When a surface O atom (bonded to N and 2 Hf; accepting an H bond from O; 0.6 Å below the adsorbate-free surface's top heavy atom) beside reacted ClF3 (split into ClF (with no bond to the surface) and 2 × F (on Hf)) on aminated m-HfO$_2$(001) surface with bridging NH$_2$ and bridging OH coverages of 3.8 and 3.8 nm⁻², respectively (surface coverage 0.95 nm⁻²) is calculated with r²SCAN ΔSCF on r²SCAN+rVV10 geometries (remark: its lab check passed, but had no case like this; the surface is metastable, as it has a lower form; other products may be lower), the BE(O 1s) relative to E$_{vac}$ of the surface prior to adsorption (single-line experimental calibration) is 537.32 eV, the O 1s BE shift from the substrate signal is 2.61 eV, the initial-state O 1s chemical shift referenced to the substrate signal is 1.93 eV and the final-state component of the O 1s CLS (referenced to the substrate line) is 0.68 eV.